DFT results

Li3BrICl (Cc) | DFT-r2SCAN | shortest distance from Li to its first shell of neighbours: 2.374 Å | longest distance from Li to its first shell of neighbours: 2.775 Å
monoclinic K₂Li₂ThO₄ (C2/m, #12) | DFT-PBEsol | shortest distance from Li to its first shell of neighbours: 1.908 Å | longest distance from Li to its first shell of neighbours: 2.110 Å